DFT results

## HfTiNi2Sn2 in Pmn21, (110) surface, 3.8 Å film
WC results
remark: doubtful: it includes the strain energy of another functional's geometry
surface energy σ: 2.05 J m⁻²

## Y3In2Al3N8 in Cm
PBE results
remark: doubtful: it includes the strain energy of another functional's geometry
formation energy: -0.82 eV per atom

## SnSiGe2 in P-4m2, no. 115, gallium on the tin site, 1/8 substitution
WC results
remark: doubtful: it includes the strain energy of another functional's geometry
energy of substitution: -0.19 eV

## HfSi2N4 in Cc
PBEsol results
average volume per atom: 10.6 A^3/atom